{"compound": "Ag2 Al1", "space_group": "P21/m", "method": "r2SCAN", "energy of formation [eV/atom]": -0.05}